a-InZnO (In:Zn = 1:2), H atom (neighbours Zn at 1.69 Å (which has 3 O), In at 2.05 Å (5 O); nearest O at 2.74 and 2.84 Å) at an O vacancy holding one H (charge +1; as H on metal; the missing O was bonded to 3 In and 1 Zn; nearest metals Zn at 2.1 Å, In at 2.1 Å, In at 2.6 Å, In at 3.1 Å and In at 3.2 Å)
functional: HSE06 on r2SCAN geometries
remark: such values missed their lab check, which had only other elements; a learned potential made the glass
²H C_Q: 0.056 MHz
quadrupolar asymmetry parameter ηQ: 0.03

a-InGaO (In:Ga = 3:1), In atom (bonded to 5 O at 2.04 to 2.57 Å), undefected host, quenched structure no. 4
functional: LAK on r2SCAN geometries
remark: such values missed their lab check, which had only other elements; a learned potential made the glass; the sign means little, as η is near 1
¹¹⁵In quadrupole coupling C_Q (eQV_zz/h): 351 MHz

amorphous SiO2 with 4.1 OH/nm², reaction [C8H10O2Si]H* + RuO4 → [C8H10O2Si]ORuO2(OH)* at a full inhibitor layer of trimethoxy(phenyl)silane (bound by SiPh(OMe)3 + H* → SiC8H11O2* + CH4O; 2.1 per nm²), less one molecule per cell,, 1.45 nm² periodic slab model
functional: r2SCAN+rVV10
remark: one patch of a glass that a learned potential made; the reference layer relaxed to a lower form; the slab has a lower form
dTS(H–O), reacting atoms: 1.18 Å
dTS(C–O), reacting atoms: 2.48 Å
dTS(C–H), reacting atoms: 1.41 Å

ionizing electron–AlH(OH) collision producing AlH + OH⁺ + 2e in the gas phase
functional: PBE0-D3(BJ)//ωB97X-D3(BJ)
remark: not checked against measurements
0 K thermochemical threshold energy: 16.99 eV

dissociation of adsorbed SiH3Cl into adsorbed SiH2Cl and H on the Co/Si-terminated CoSi2(110) surface
functional: RPBE//rev-vdW-DF2
remark: not checked against measurements
reaction energy at infinite separation of the adsorbed species: -0.81 eV

Zn guest atoms at the symmetric (10-12)[1-210] tilt boundary of hcp Ru, substitutional (Ru replaced), solute loading 2.92 atoms per nm²
functional: r2SCAN + Landauer transport
remark: this method missed its lab check on pure metals' clean boundaries; may not be converged
solute-induced increase in specific grain boundary resistance: 0.030 fΩ m²
specific resistance: 0.575 fΩ m²
mean electron reflection probability: 50.0 %
Landauer conductance divided by cross-sectional area: 0.8700 ×10¹⁵ S/m²

polar Pca2₁ phase of ZrO2 with 6.25 cat.% Ce, (001) epitaxial film, biaxial strain of +1%, alloy modelled by one Zr30Ce2O64 SQS, spatially uniform switching by oxygen transit through the metal planes, via Pbcm
functional: DFT (PBEsol)
remark: the same calculation in r2SCAN+rVV10 missed its lab check; real films switch at far lower fields
forward intrinsic coercive field (maximum-slope estimate from the switching path): 13.9 MV/cm
ideal coercive field from the steepest point of the switching energy profile, backward: 13.8 MV/cm

amorphous In-Ga-Zn oxide (In:Ga:Zn = 4:2:3), In atom (neighbours O at 2.12, 2.19, 2.21, 2.24 and 2.30 Å; H at 1.83 Å; nearest metal Ga at 3.14 Å; 1.83 Å from the defect) at interstitial H (charge -1; as H on metal; nearest metals In at 1.8 Å, In at 2.1 Å, Zn at 2.5 Å, Ga at 2.5 Å and Zn at 3.2 Å)
functional: LAK ΔSCF on r2SCAN geometries
remark: not checked against measurements; a learned potential made the glass; usually not the lowest form at this charge; without the cell's charged background, about 0.2 eV higher per unit of positive charge
In 3d core-level binding energy shift relative to the In average in the defect-free film: -0.28 eV

CdSe in P63mc, I1 stacking fault on (0001)
functional: DFT (r2SCAN)
remark: not checked against measurements
fault energy per unit area: 0.6 mJ/m²
unrelaxed fault energy: 0.6 mJ/m²

W in Im-3m, cubic, N in an interstitial site at the mixed dislocation with b = (1/2)⟨111⟩ and a 71° angle between line and Burgers vector, b = 1/2⟨111⟩, ξ ∥ ⟨111⟩, (110) glide plane, defect repeated periodically every 8.2 Å along the line
functional: RPBE on PBEsol geometries
remark: the same calculation in r2SCAN missed its lab check
binding energy to the dislocation (positive = attractive): 2.02 eV

isolated system of one neutral boron atom and one neutral iron atom, lowest electronic state found, head-on collision, vs. center-of-mass energy
functional: scalar-relativistic PBE0
remark: not checked against measurements
minimum interatomic separation R_min in a collision at 1000 eV: 0.3127 Å
minimum interatomic separation R_min in a collision at 3000 eV: 0.1918 Å

the first transition state in the aqueous cleavage of the Ti-O bond of Ti(OH)2F-OTi(OH)3 (a cluster model of TiO2) by H2O2 (keeping its O-O bond), 3 further explicit waters, etchant at 1 mol/L, a path on which the metal first binds the new group; at this point: Ti-O forms
functional: ωB97M-V/SMD//B3LYP-D4
Wiberg bond index of the Ti–O bond to the leaving group: 1.05
IAO-derived charge of the titanium center: 1.57 e
IAO charge q(O) of the leaving atom: -0.74 e
Wiberg bond index (WBI) for the incipient Ti–O bond: 0.04